Computed values

At the PET-MAD-S 1.6 (machine-learned potential) level, ordered Na0.6Li0.4F (space group #166) shows an E_f of -3.02 eV atom⁻¹. At the DFT-PBE level, YTiAl2O6 (space group #121) shows an E_f of -2.94 eV atom⁻¹. At the PET-OMat-S (machine-learned potential) level, BaAg2In (space group #166) shows an E_f of -0.28 eV atom⁻¹. At the DFT-PBEsol level, Cs2BrI (space group P4/mmm) shows an E_f of -1.79 eV atom⁻¹. At the DFT-PBEsol level, Zr2NbC (space group #194) shows an E_f of -0.33 eV atom⁻¹. At the DFT-r2SCAN level, W3VSi8 (space group P2/m) shows an E_f of -0.33 eV atom⁻¹. At the DFT-PBEsol level, HfPdSi (space group #62) shows an E_f of -1.03 eV atom⁻¹. According to DFT-PBE, ZrVMn (space group #74) has an E_f of -0.20 eV atom⁻¹. According to DFT-PBE, Y2Sc3N5 (space group #12) has an E_f of -1.78 eV atom⁻¹. At the SCAN level, LaCu2 (space group P6/mmm) (remark: doubtful: it includes the strain energy of another functional's geometry) shows an E_f of -0.24 eV atom⁻¹. At the DFT-PBE level, TiSi3O8 (space group #71) shows an E_f of -2.65 eV atom⁻¹. At the revPBE level, ordered ZrGe0.5Sn0.5 (space group #156) shows an E_f of 0.00 eV atom⁻¹. According to TPSS, ZrSi7C8 (space group #6) (remark: doubtful: it includes the strain energy of another functional's geometry) has an E_f of -0.23 eV atom⁻¹. According to PET-OMAD-S (machine-learned potential), MgZr2N3Cl (space group #123) has an E_f of -1.57 eV atom⁻¹. According to MACE-MPA-0 (machine-learned potential), W3Tc (space group #223) has an E_f of 0.07 eV atom⁻¹. At the DFT-PBEsol level, MgSiN2 (space group #187) (remark: doubtful) shows an E_f of 0.38 eV atom⁻¹.